{"compound": "HgZn4S5", "space_group": "#160", "method": "PET-MAD-S 1.6 (machine-learned potential)", "shear modulus (Hill average) [GPa]": 27.83, "Young's modulus (Hill average) [GPa]": 73.70, "elastic constant C11 [GPa]": 106.3, "elastic constant C12 [GPa]": 53.03, "elastic constant C13 [GPa]": 44.10, "elastic constant C33 [GPa]": 136.0}
{"compound": "indium gallium zinc oxide (InGaZnO4)", "space_group": "#160", "measured": "InGaZnO4 (R-3m): band gap = 3.5 eV (single crystal)", "method": "LDA", "calculated widest gap near the Fermi level [eV]": 1.091, "calculated gap between filled and empty levels [eV]": 1.091}
{"compound": "gallium(III) antimonide (GaSb)", "system": "(110) face, 11.0 Å film", "method": "PET-MAD-S 1.6 (machine-learned potential)", "surface energy [J/m²]": 0.57}
{"compound": "GaAlNAs", "space_group": "#156", "method": "r²SCAN", "density of states within about 0.2 eV of the Fermi level [states/eV per atom]": 0.108}
{"compound": "Bi4PO4Cl(010) slab", "space_group": "#12", "system": "7.8 Å film", "method": "PBE", "ionization energy [eV]": 4.53}
{"compound": "platinum ditelluride (PtTe2)", "space_group": "#164", "system": "neutral antisite tellurium on the platinum sublattice (TePt), 27-atom cell, Te-rich", "method": "PBE+D3(BJ)", "formation energy [eV]": 0.82}
{"compound": "AgTlSe(010) slab", "space_group": "#62", "system": "11.5 Å film", "method": "PET-MAD-S 1.6 (machine-learned potential)", "surface energy [J/m²]": 0.31}
{"compound": "cubic K3Sb", "space_group": "Fm-3m", "measured": "band gap = 1.4 eV (cubic, p-type photocathode)", "method": "LDA", "calculated smallest direct gap [eV]": 0.974}
{"compound": "KNaBiNbO6", "space_group": "#216", "method": "r²SCAN", "electron effective mass [electron masses]": 0.26}
{"compound": "Ga4TeSeS2", "system": "neutral antisite tellurium on the selenium sublattice (TeSe) in a sheet, 32-atom cell, from the pure elements", "method": "r²SCAN", "formation energy [eV]": 0.79}
{"compound": "MoReS4", "space_group": "Pmmn", "system": "sheet, 2 layers", "method": "PBE", "work function [eV]": 4.25}
{"compound": "SnGeSi8", "space_group": "#1", "method": "PBEsol", "Vickers hardness (empirical estimate) [GPa]": 8.298, "longitudinal speed of sound in a polycrystal [km/s]": 6.986, "transverse speed of sound in a polycrystal [km/s]": 4.132, "elastic Debye temperature [K]": 490.4}